silicon, N_Si, spin magnetic moments of 1 and 0 μB in charge states 0 and -1, respectively
functional: DD-r2SCAN
total mass-weighted distortion ΔQ (0/-1): 1.84 amu^½ Å
maximum displacement of any atom between the q = 0 and q = -1 geometries: 0.25 Å

monoclinic hafnium oxide (space group P21/c, #14), N_O, 4-fold Hf-coordinated O site, mean distance 2.20 Å, total magnetic moment 1 μB for q = 0 and 0 μB for q = -1, metastable configuration for q = 0
functional: DFT (r2SCAN)
remark: one charge is never the lowest (negative U)
total mass-weighted distortion ΔQ (0/-1): 2.87 amu^½ Å
maximum displacement of any atom between the q = 0 and q = -1 geometries: 0.15 Å

β-Si3N4 (space group P63/m), P on Si's site, net spin 0 μB at charge +1 and 1 μB at charge 0
functional: DD-r2SCAN
remark: one charge is never the lowest (negative U)
total mass-weighted distortion ΔQ (+1/0): 2.02 amu^½ Å
maximum displacement of any atom between the q = +1 and q = 0 geometries: 0.24 Å

gallium nitride, W_i, total magnetic moment 1 μB for q = +3 and 2 μB for q = +2, metastable configuration at q = +2
functional: DD-r2SCAN
total mass-weighted distortion ΔQ (+3/+2): 4.21 amu^½ Å
maximum displacement of any atom between the q = +3 and q = +2 geometries: 0.25 Å

4H-SiC (space group P63mc), interstitial Ti, net spin 2 μB at charge +2 and 3 μB at charge +1
functional: DFT (r2SCAN)
total mass-weighted distortion ΔQ (+2/+1): 0.78 amu^½ Å
maximum displacement of any atom between the q = +2 and q = +1 geometries: 0.06 Å

beta-gallium oxide, N_i, spin magnetic moments of 1 and 0 μB in charge states +4 and +3, respectively
functional: hybrid DFT (HSE06)
remark: the same atoms are lower as another defect
total mass-weighted distortion ΔQ (+4/+3): 2.83 amu^½ Å
maximum displacement of any atom between the q = +4 and q = +3 geometries: 0.21 Å

alpha-quartz SiO2 (space group P3221), B on Si's site next to a vacancy of O, net spin 0 μB at charge +1 and 1 μB at charge 0, in a metastable form at charge 0
functional: hybrid DFT (HSE06)
total mass-weighted distortion ΔQ (+1/0): 9.90 amu^½ Å
maximum displacement of any atom between the q = +1 and q = 0 geometries: 0.98 Å

germanium, Re_Ge, spin magnetic moments of 1 and 0 μB in charge states 0 and -1, respectively
functional: DFT (r2SCAN)
remark: one charge would lose its carrier to a band
total mass-weighted distortion ΔQ (0/-1): 0.92 amu^½ Å
maximum displacement of any atom between the q = 0 and q = -1 geometries: 0.03 Å